Computed values

## rhombohedral Co2 Fe1 Ir2 in R-3m, #166
r2SCAN results
formation energy per atom: 0.01 eV/atom

## monoclinic Cl3 Lu1 Sc1 in C2/m, #12
HSEsol results
atomic volume: 23.0 Å³ per atom

## KCuCl2 in C2/m
HSE06 results
theoretical E_g: 4.44 eV

## trigonal Ag1 In1 P2 Se6 in P-31c, #163, gap: G0W0, wavelength: 475, thickness: 500
r2SCAN+rVV10 with independent particles and G0W0's gap results
variation of the optical absorption onset with polarisation: 0.48 eV
α(475 nm): 6.98 per μm
photovoltaic efficiency limit for an absorber thickness of 500 nm: 14.8 %
high-frequency dielectric constant ε_∞ in the independent-particle approximation: 7.82

## tetragonal K4 Kr3 Rb2 Te3 in I4/mmm, #139
r2SCAN results
magnetic moment per atom: 0.00 Bohr magnetons per atom

## hexagonal B7 Ta3 in P6/m, #175
PBE results
magnetic moment per atom: 0.00 Bohr magnetons per atom

## orthorhombic Cs2Te (dicesium telluride) in Pnma, #62
r2SCAN results
crystallographic density D_x: 4.09 g cm⁻³
decomposition energy (negative if stable): -166 meV atom⁻¹
observed: density 4.3 g/cm³ (pycnometric)

## A15 V3Au in Pm-3n, #223
PBEsol results
formation energy per atom: -0.08 eV/atom